First-principles data

Compound; Space group; Case; Functional; Remark; Result
GaAlS3; Pnma; (010) surface, 5.3 Å film; HISS; -; electron affinity 3.81 eV
tetragonal Au4ScV; P4/mmm; Vac(V)^×, 24-atom simulation cell; GGA-PBEsol; -; "electronic DOS in a window of about ±0.4 eV centered on the Fermi energy 0.508 states/eV per atom; spin polarisation of the electronic states near the Fermi level 22.89 %; M_tot per cell 3.394 μ_B; maximum local spin moment 1.889 μ_B"
hexagonal GaTiZn; P-6m2; -; r2SCAN+SOC; -; "electronic DOS in a window of about ±0.2 eV centered on the Fermi energy 0.394 states/eV per atom; mean Fermi velocity ⟨v_F⟩ 3.733 10⁵ m/s"
monoclinic MoS6W2; Cm; atomically thin sheet, 1-layer-thick film; HSE06@PBE; -; IP 5.97 eV
ordered chalcopyrite zinc tin phosphide; -; vanadium atom occupying a Sn lattice site, on 1 of 8 sublattice sites; GGA-PBEsol; -; "M_tot per cell 1 μ_B; maximum local spin moment 1.035 μ_B"
V5S4; I4/m; (101) surface, 5.9 Å film; HSE; -; electronic DOS in a window of about ±0.2 eV centered on the Fermi energy 0.336 states/eV per atom
tetragonal B2V3; P4/mbm; Sb(V) (12-fold site), on 1 of 18 sublattice sites; DFT-LDA; -; electronic DOS in a window of about ±0.4 eV centered on the Fermi energy 0.405 states/eV per atom
CeSbTe; -; (001)-oriented slab, with a thickness of about 9 Å; optPBE-vdW; -; "electronic DOS in a window of about ±0.2 eV centered on the Fermi energy 2.240 states/eV per atom; spin polarisation of the electronic states near the Fermi level 86.38 %; maximum local spin moment 0.798 μ_B"
MgLaCuP2; P3m1; In substituting for Mg, 1 in 6; GGA-PBEsol; -; calculated energy separation between the highest filled and lowest empty states 0.000 eV
tetragonal NbPdZr2; P4/mmm; (110) face, thickness t = 9.5 Å; v2-sregTM; -; electronic DOS in a window of about ±0.2 eV centered on the Fermi energy 1.228 states/eV per atom
monoclinic AlAs3Ga2; C2; -; GGA-PBEsol; -; average volume per atom 23.0 Å³ per atom
hexagonal AuCu3; P63/mmc; Cu(Au)^×, 24-atom host supercell, Au-rich regime; r²SCAN; -; formation energy 0.43 eV
trigonal As2YbZn2; P-3m1; V(Yb)^×, 30 atoms per supercell, pure elements as reference; r²SCAN; doubtful; formation energy 2.80 eV
tetragonal Se4Ti5; I4/m; Zr(Ti) (7-fold site), on 1 of 15 sublattice sites; optB88-vdW; -; electronic DOS in a window of about ±0.4 eV centered on the Fermi energy 0.791 states/eV per atom
trigonal CCrGaTa; P-3m1; Ge(C) (next to 6 Cr), on 1 of 8 sublattice sites; HSE; -; "spin polarisation of the electronic states near the Fermi level 21.04 %; M_tot per cell 24.35 μ_B; maximum local spin moment 3.028 μ_B"
monoclinic CuIn3; P21/m; (110) face, thickness t = 10.6 Å; optPBE-vdW; -; vacuum work function 4.08 eV